Calculated properties

When the (1-10) surface of KAg<sub>15</sub>Al<sub>16</sub>Te<sub>8</sub>Se<sub>24</sub> [P1, no. 1] is calculated with r²SCAN, the surface energy is 0.4 J/m².

When Pb2Cu(BO3)2 [P21/c] is calculated with r²SCAN (remark: the magnetic order is undecided), the largest atomic moment is 0.67 μB, the magnetisation is 0.08 T and the lead of parallel spins over the best other order is 0.0 meV per magnetic atom.